Simulation summary

formula; space group; case; theory; remark; result
low-density amorphous InGaZnO4 (5.24 g/cm³); -; "In atom (bonded to 5 O; to 6 O without the defect; 2.35 Å from the defect) at an O vacancy (charge +2; the missing O was bonded to 2 In and 1 Ga; nearest metals In at 2.4 Å, Ga at 2.5 Å, In at 2.6 Å, Ga at 3.2 Å and In at 3.4 Å)"; LAK on r2SCAN geometries; "such values missed their lab check, which had only other elements; a learned potential made the glass"; quadrupole coupling C_Q of ¹¹⁵In 91 MHz
Cu3SbSe4; I-42m; r2SCAN structure; GGA-PBEsol; -; "ballistic conductance per area (across the (001) plane) 0.153 ×10¹⁵ S/m²; ballistic conductance per area (across the (100) plane) 0.196 ×10¹⁵ S/m²; ballistic conductance per area (across the (110) plane) 0.196 ×10¹⁵ S/m²; ballistic conductance per area (across the (101) plane) 0.186 ×10¹⁵ S/m²; ballistic conductance per area (across the (111) plane) 0.191 ×10¹⁵ S/m²"
splitting of CCHC(CC)CHCHCC* into co-products CCHCCHCHCC* and C2* on the (0001) face of ruthenium; -; -; RPBE//rev-vdW-DF2; not checked against measurements; reaction energy (each species adsorbed separately) 0.06 eV
bare C54-TiSi2(001); -; reaction Mo(NtBu)2(NMe2)2 → Mo(NtBu)2(NMe2)* + NMe2* (Mo(NtBu)2(NMe2)2 = bis(tert-butylimido)bis(dimethylamido)molybdenum), 1.57 nm² cell; rev-vdW-DF2//r2SCAN+rVV10; "not checked against measurements; other bonds change too; the slab has a lower form"; reaction energy (from the separated reactants to the adsorbed products, with the surface annealed) -4.71 eV
gaseous GaCl2(OSiMe3)⁻; -; doublet, anion of: dichloro(trimethylsiloxo)gallium; ωB97X-D3(BJ); -; zero-point energy 3.203 eV
polar dissociation of an isolated Se(NCO)2 molecule to Se(NCO)⁺ and NCO⁻ by electron impact; -; -; ωB97M-V//ωB97X-D3(BJ); not checked against measurements; thermochemical threshold energy at 0 K 8.00 eV
Si3N4 (amorphous, with F and NH, rearranged); -; recoil ejection of N from the surface, single recoil event of 11.16 eV, N knocked outward at 0° to the surface normal, starting 1.35 Å below the highest atom, 3 N-Si bonds to the substrate, 1.16 nm² supercell at 0 K; r2SCAN molecular dynamics; a learned potential made the glass; "greatest force pulling the N back 8.49 eV/Å; rise of the N at the greatest force 0.98 Å; angle of its flight from the normal (as the N comes clear) 17 degrees; kinetic energy of its lateral motion (as the N comes clear) 0.04 eV; kinetic energy of the slab (as the N comes clear) 1.37 eV; largest displacement in the slab (as the N comes clear) 0.69 Å"
Ge; Fd-3m; Ga on Ge's site at the intrinsic stacking fault on (111), charge 0, with its carrier, as in a heavily doped crystal; r2SCAN (VASP); -; relaxation volume (far from the fault) -0.1 Å³
a 5-atom Ni cluster on bare θ-TaN(0001), ending in Ta; -; unreacted with the surface; RPBE; the same calculation in r2SCAN+rVV10 missed its lab check; energy of the heaped or upright form less the flat-lying form 1.70 eV
amorphous gallium zinc oxide with an atomic Ga:Zn ratio of 1:1; -; "Zn atom (bonded to 4 O; 3.25 Å from the defect) at interstitial H (charge -1; as H on metal; nearest metals Zn at 1.7 Å, Zn at 1.9 Å, Ga at 2.4 Å, Ga at 3.2 Å and Zn at 3.3 Å)"; r²SCAN; "such values missed their lab check; a learned potential made the glass; usually not the lowest form at this charge"; "quadrupole coupling C_Q of ⁶⁷Zn -14.3 MHz; field-gradient asymmetry η 0.55"
dissociative electron capture by gaseous WH2Cl3 to give WH2Cl2 + Cl⁻; -; -; ωB97M-V//ωB97X-D3(BJ); "not checked against measurements; a structure keeps a stray imaginary mode"; thermochemical threshold energy at 0 K -0.10 eV
In-Ga-Zn oxide (amorphous, 3:1:1 metal atomic ratio); -; O atom (bonded to 3 In at 2.08 to 2.16 Å), sample 3, generated by quenching, no defect introduced; r²SCAN; "such values missed their lab check; a learned potential made the glass"; "quadrupole coupling C_Q of ¹⁷O 5.25 MHz; field-gradient asymmetry η 0.28"
gas-phase reaction BMe2(OSiH3) → BMe2 + OSiH3; -; -; a collision-limit estimate on CCSD(T)//PBE0-D3(BJ); not checked against measurements; "log10 of an upper bound on the high-pressure rate constant in s⁻¹ (200 °C) -50.5; log10 of an upper bound on the high-pressure rate constant in s⁻¹ (300 °C) -38.4; log10 of an upper bound on the high-pressure rate constant in s⁻¹ (400 °C) -29.8"
Pb2ZrTiO6 (PZT 50/50); R3m; niobium replacing zirconium; HSE; "a charge may not be stable; this method missed its lab check on levels"; "zero phonon line (hole capture at charge 0) 3.23 eV; relaxation energy (hole capture at charge 0) 0.87 eV; mean phonon energy (hole capture at charge 0) 78 meV; lower bound on the Huang Rhys factor (hole capture at charge 0) 11.0; classical barrier to nonradiative capture (hole capture at charge 0) 1.62 eV; emission peak if radiative (hole capture at charge 0) 2.37 eV"
the gas-phase dissociative electron attachment e⁻ + HfCl3(OMe) → HfCl3 + OCH3⁻; -; -; CCSD(T)//ωB97X-D3(BJ); not checked against measurements; thermochemical threshold energy at 0 K 3.91 eV
Al(N(CH3)2)2(acac) adsorbed on the Al/Co-terminated CoAl(110) surface; -; acac: acetylacetonate; optB88-vdW//rev-vdW-DF2; the same calculation in rev-vdW-DF2 missed its lab check; "adsorption energy (negative if bound) -2.58 eV; formation energy (against Al(s), CH4(g), H2O(g), NH3(g) and H2(g)) 3.74 eV"
gas-phase HI activation by RhCl(CO)2 through oxidative addition to yield RhHClI(CO)2; -; -; transition-state theory with Eckart tunneling on PBE0-D3(BJ)//ωB97X-D3(BJ); "the same calculation in ωB97M-V missed its lab check on rates; in ωB97M-V at 300 °C it's limited by collisions, so only an upper bound; overstated, as the saddle lies below the reactants; may be far slower at low pressure"; "log10 of the rate constant in cm³ molecule⁻¹ s⁻¹ (100 °C, high-pressure limit) -9.6; log10 of the rate constant in cm³ molecule⁻¹ s⁻¹ (200 °C, high-pressure limit) -9.6; log10 of the rate constant in cm³ molecule⁻¹ s⁻¹ (300 °C, high-pressure limit) -9.5; log10 of the rate constant in cm³ molecule⁻¹ s⁻¹ (400 °C, high-pressure limit) -9.6"
gaseous Mo(C6H6)(CO)3; -; name: (benzene)tricarbonylmolybdenum; ωB97M-V//ωB97X-D3(BJ); -; "C 2p share of the extra electron's orbital in the relaxed anion 81 %; Mo 4d share of the extra electron's orbital in the relaxed anion 9 %; share of the extra electron's orbital in the relaxed anion that lies outside the free atoms' occupied shells 5 %; root-mean-square radius of the extra electron's orbital in the relaxed anion 2.2 Å"
α-cristobalite SiO2(101) with 4.9 single silanols per nm²; -; gain peak (mostly the bend of OH bonded to Hf and Si) in the infrared difference spectrum (after less before, reacting groups only, field normal to the surface, 20 cm-1 line width) of the step O-H* + HfCl4 → O-HfCl3* + HCl, 1.6 nm² cell; r2SCAN+rVV10; "such values missed their lab check in r2SCAN+rVV10; the product may have lower forms"; harmonic wavenumber 1136 cm-1
isolated neutral Be–W atom pair; -; lowest state found, referenced to the free atoms; scalar-relativistic LDA; "not checked against measurements; lacks spin-orbit coupling, which matters here"; interaction energy (2.2 Å apart) -2.012 eV
baddeleyite-type hafnium oxide; -; nickel replacing hafnium, charge state -1, total spin 1/2, approximate point group C1; DD-PBE0 on HSE06 geometries; the ground state is unsure; "net spin on all the Hf atoms 0.01 electrons; net spin on all the Ni atoms 0.99 electrons; net spin on all the O atoms -0.01 electrons"
Co substituting for Al at the (211) twin boundary in θ-CuAl2; -; solute coverage of 1.36 nm⁻²; PBEsol + Landauer transport; "the same calculation in r2SCAN missed its lab check on pure metals' clean boundaries; may include another fault beside the boundary; what a magnetic solute adds depends strongly on the functional; the functionals differ on the solute's moment; may not be converged; its magnetic state is unsure"; "specific resistance added to the clean boundary's 0.179 fΩ m²; specific resistance 1.05 fΩ m²; mean electron reflection probability 50.8 %; Landauer conductance per area 0.4857 ×10¹⁵ S/m²"
perovskite SrTiO3 with 1 La for Sr and 1 Al for Ti in 4 formula units; -; lowest arrangement found, (111) film at -2% biaxial strain, space group P1, pseudocubic axes a ≤ b ≤ c, single domain at 0 K and fixed strain; r2SCAN+rVV10 with PBEsol's Born charges and ε∞; "this method missed its lab check; for one orientation of the dopants; the cell is polar, so this may be a frozen ferroelectric's response; omits the quantum motion that keeps real SrTiO3 non-polar"; "permittivity between fields of ±1 MV/cm (normal to the film) 70.1; polarization induced by 1 MV/cm (normal to the film, in the stiffer sense) 5.96 μC/cm²; energy density stored at 1 MV/cm (normal to the film, in the stiffer sense) 2.91 J/cm³"
SiHI3 adsorbed on Si-terminated Mo3Si(110); -; -; optB88-vdW//rev-vdW-DF2; the same calculation in rev-vdW-DF2 missed its lab check; "adsorption energy (negative if bound) -2.30 eV; formation energy (against HI(g), SiH4(g) and H2(g)) -4.37 eV"
elementary step Mo(NH)I3* + H* → Mo(NH)I2* + HI* on β-Mo2N(001) with mixed Mo/N termination; -; -; optB88-vdW//rev-vdW-DF2; "this method puts whole depositions too far uphill; the program warned about an electronic state"; reaction energy (each species adsorbed separately) 1.66 eV
In-Ga-Zn oxide (amorphous, 1:2:1 metal atomic ratio); -; "O atom (neighbours Ga at 1.90 Å (which has 4 O), Zn at 1.96 Å (4 O), Zn at 2.00 Å (4 O); 2.09 Å from the defect) at an O vacancy (charge +1; the missing O was bonded to 1 In and 2 Ga; nearest metals Ga at 1.7 Å, In at 1.8 Å, Ga at 2.8 Å, Zn at 3.3 Å and Ga at 3.4 Å)"; HSE06 on r2SCAN geometries; "a learned potential made the glass; this form is never the stable one in HSE06"; "net s spin on the atom (in its PAW sphere) 0.007 electrons; net p spin on the atom (in its PAW sphere) 0.040 electrons"
the gas-phase reaction SiMe3(NiPr2) → SiMe3(NHiPr) + propene; -; -; PBE0-D3(BJ); not checked against measurements; "activation enthalpy at 298 K (one step) 273.6 kJ/mol; activation entropy at 298 K and 1 bar (one step) -4 J/(mol K)"
4H-SiC (P63mc) with As on 1.56% of the C sites (7.6×10²⁰ cm⁻³); -; periodic array of neutral dopants, site beside 4 Si (hexagonal), at the undoped r2SCAN lattice, site symmetry 3m, no spin-orbit coupling; HSE06 on r2SCAN geometries; "this method missed its lab check; another form is close in energy, and other methods may prefer it"; calculated change in the band gap on doping (between the host-like band edges) -0.129 eV
amorphous AlOF model; -; reaction Al* + 3 F* + 2 HCl(g) → Al vacancy + AlFCl2(g) + 2 HF(g) at a top Al atom (originally bonded to 4 F and 2 O), on a reconstructed surface, cell area 1.39 nm²; ωB97M-V//r2SCAN+rVV10; "r2SCAN+rVV10 missed its lab check on which materials etch; one site of one small amorphous model"; overall reaction energy per atom removed 5.83 eV
near-interfacial oxygen vacancy in the Si4O5N2/Si(001) system; -; 4.7 Å into the amorphous Si4O5N2 from interface 1, total charge 0, reaction: among the atoms of Si-Si + H2, a step that breaks H-H and forms Si-H and Si-H; HISS; "one path at one site in one model; may include a change elsewhere in the stack; not checked against measurements"; reaction energy (final less initial state) -3.06 eV
Si(001) surface with a 2×1 surface unit cell and Cl termination; -; "reaction SiH4(g) + Cl* → SiH3* + HCl(g) (exchange with a surface group; the two bonds swap partners) at a surface Si atom, cell cross-section 2.36 nm² parallel to the surface"; ωB97M-V//r2SCAN+rVV10; "not checked against measurements; includes a rearrangement after desorption; other bonds change too"; desorption energy of the gaseous product -0.06 eV
gaseous CoCp(CO)⁺; -; quartet, cation of: carbonyl(cyclopentadienyl)cobalt; ωB97M-V//ωB97X-D3(BJ); "the doublet is spin-contaminated, so the true gap may differ much; a ground state's spin is unsure"; electronic energy of the doublet relative to the quartet 0.17 eV